Computed values

Q: What does DFT (PBEsol) give for neutral Mg_In (8-fold site) in In3 Mg2 Rh1 (No. 51) (24-atom supercell)?
A: The N(E) within ~0.4 eV of EF is 0.384 states/eV per atom.

Q: What does HSE12 give for neutral Rhᵢ in Al3 Rh2 (No. 164) (30-atom supercell)?
A: The N(E) within ~0.4 eV of EF is 0.281 states/eV per atom.

Q: What does r2SCAN+D3(BJ) give for P_S (site 1 of 3) in Hf1 S3 Sn1 Te1 (No. 156) (substitution level 1/12)?
A: The N(E) within ~0.4 eV of EF is 0.255 states/eV per atom.

Task: estimate the OFR2 result for neutral V_Sn (site 6 of 6) in Cd1 O8 Sn6 Zn1 (No. 6) (32-atom supercell).
Answer: N(E) within ~0.4 eV of EF 0.142 states/eV per atom

Task: estimate the rev-vdW-DF2 result for Bi_Se in As2 Se1 Si1 Y4 (No. 119) (substitution level 1/8).
Answer: N(E) within ~0.4 eV of EF 0.250 states/eV per atom

Task: estimate the r2SCAN meta-GGA result for C5 Cr1 Mo2 N1 Nb3 (No. 8) (remark: not the ground state).
Answer: N(E) within ~0.4 eV of EF 0.444 states/eV per atom, spin polarization P close to the Fermi level 1.49 % and largest on-site spin moment 2.061 μB

Task: estimate the r2SCAN meta-GGA result for neutral V_Au (site 3 of 3) in Au5 Cu6 Ni1 (No. 65) (36-atom supercell).
Answer: N(E) within ~0.4 eV of EF 0.346 states/eV per atom

Q: What does HSE06+D3(BJ) give for neutral V_Se (site 4 of 4) in Pt5 S5 Se4 Te1 (No. 156) (45-atom supercell)?
A: The N(E) within ~0.4 eV of EF is 0.205 states/eV per atom.

Q: What does DFT-LDA give for O1 P3 Zr4 (No. 65)?
A: The N(E) within ~0.4 eV of EF is 0.530 states/eV per atom.

Task: estimate the r2SCAN+SOC result for Ge_Al (site 4 of 7) in Ag1 Al7 Pt5 Ru2 (No. 8) (substitution level 1/21) (remark: doubtful: the cells may differ in a second way, such as a distortion that only some of them made, so their differences needn't come from the stated change).
Answer: N(E) within ~0.4 eV of EF 0.564 states/eV per atom

Task: estimate the r2SCAN meta-GGA result for Nb_Zr (site 3 of 3) in C1 Hf2 N7 Zr6 (No. 2) (substitution level 1/12).
Answer: N(E) within ~0.4 eV of EF 0.298 states/eV per atom

Task: estimate the r2SCAN meta-GGA result for Zn substituting for Pt in NbMo5Pt2 (P-4m2) (1 in 8).
Answer: N(E) within ~0.4 eV of EF 0.946 states/eV per atom

Q: What does r2SCAN meta-GGA give for Cu2 Mn4 Ni5 Pd1 (No. 107)?
A: The N(E) within ~0.4 eV of EF is 0.405 states/eV per atom, the spin polarization P close to the Fermi level is -26.64 %, the largest on-site spin moment is 3.849 μB and the mixing enthalpy with respect to P4/mmm Mn₂Pd₃Cu and P4/mmm Mn₂Ni₃Cu is 21.26 meV atom⁻¹.

Task: estimate the TM result for neutral V_Ta in S2 Se2 Ta1 W1 (No. 156) (24-atom supercell).
Answer: N(E) within ~0.4 eV of EF 0.262 states/eV per atom

Q: What does DFT-LDA give for a neutral Si-on-Fe antisite in FeCo3Si4 (R3) (32-atom cell)?
A: The N(E) within ~0.4 eV of EF is 0.369 states/eV per atom, the net spin magnetic moment per cell is 0.000 μB and the largest on-site spin moment is 0.000 μB.

Q: What does r2SCAN meta-GGA give for Pd_Ir in Ir1 Y1 Zn1 (No. 63) (substitution level 1/12)?
A: The N(E) within ~0.4 eV of EF is 0.455 states/eV per atom.

Task: estimate the r2SCAN meta-GGA result for Ge_Al in Al2 In1 (No. 164) (substitution level 1/18).
Answer: N(E) within ~0.4 eV of EF 0.390 states/eV per atom

Q: What does OFR2 give for Al1 Co3 Sc2 (No. 166)?
A: The N(E) within ~0.4 eV of EF is 1.246 states/eV per atom.

Task: estimate the BEEF-vdW result for neutral Cr_Hf in Cr3 Hf2 W1 (No. 166) (24-atom supercell) (remark: doubtful: the run may have ended in a false, metastable or unconverged electronic or spin state).
Answer: N(E) within ~0.4 eV of EF 0.782 states/eV per atom, net spin magnetic moment per cell 0.002 μB and largest on-site spin moment 0.000 μB

Task: estimate the r2SCAN+SOC result for Br2 Te10 Ti15 (No. 2) (dopants far apart).
Answer: N(E) within ~0.4 eV of EF 0.754 states/eV per atom

Task: estimate the r2SCAN+SOC result for Li_Mg in Ge3 Ir4 Mg1 Sr2 (No. 115) (substitution level 1/4).
Answer: N(E) within ~0.4 eV of EF 0.367 states/eV per atom

Q: What does HSEsol give for a neutral Ta vacancy (site 3 of 7) in Ta13Cr3 (Amm2) (32-atom cell)?
A: The N(E) within ~0.4 eV of EF is 0.865 states/eV per atom.

Task: estimate the HSE06 hybrid DFT result for neutral Hᵢ in Ca2 Pt3 Zn1 (No. 166) (24-atom supercell).
Answer: N(E) within ~0.4 eV of EF 0.256 states/eV per atom

Q: What does WC give for Se_B in AlB2-type scandium diboride (No. 191) (substitution level 1/16)?
A: The N(E) within ~0.4 eV of EF is 0.266 states/eV per atom.